Simulation summary

At the r2SCAN meta-GGA level, Y2FeIr5B2 (P4/mbm) shows a volume of 14.3 Å³ per atom.